Computed values

RPBE//rev-vdW-DF2 gives CHCNH* on Al/Cu-terminated θ-CuAl2(101) (remark: the same calculation in rev-vdW-DF2 missed its lab check) a ΔE_form with CH4, NH3 and H2 gases as the energy reference of 4.10 eV.